First-principles data

[r2SCAN+SOC] TaHfN2(10-10) surface [P-3m1], 5.2-Å-thick slab: density of electronic states g(E) within roughly 0.2 eV on either side of the Fermi level = 0.343 states/eV per atom